PdNiSi2 in P4mm, no. 99 / PET-OMat-S (machine-learned potential) / formation energy: -0.4 eV atom⁻¹
Ta5In3 in Im-3m, no. 229 / PBEsol / formation energy: 0.3 eV atom⁻¹
CoCuAl2 in P4/mmm, no. 123 / PBEsol / formation energy: -0.4 eV atom⁻¹
AlSb in F-43m, no. 216 / SCAN / formation energy: -0.2 eV atom⁻¹ [expt.: formation enthalpy -50.2 kJ/mol (zincblende, 300 K)]
BaClBr in P4/nmm, no. 129 / PBE / formation energy: -2.5 eV atom⁻¹
HfZr2TaO8 in I-42m, no. 121 / PBEsol / formation energy: -3.3 eV atom⁻¹
akimotoite (MgSiO3) / SevenNet-0 (machine-learned potential) / formation energy: -2.7 eV atom⁻¹ [expt.: formation enthalpy -1490 kJ/mol (ilmenite, 298 K)]
TiTa2Si6 in C222, no. 21 / WC (remark: doubtful: it includes the strain energy of another functional's geometry) / formation energy: -0.6 eV atom⁻¹